{"formula": "InGeSbO6", "sg": "No. 102", "xc": "r2SCAN", "elastic constant (C11) [GPa]": 271, "elastic constant (C12) [GPa]": 176, "elastic constant (C13) [GPa]": 148, "elastic constant (C33) [GPa]": 462, "elastic constant (C44) [GPa]": 96.9, "elastic constant (C66) [GPa]": 208}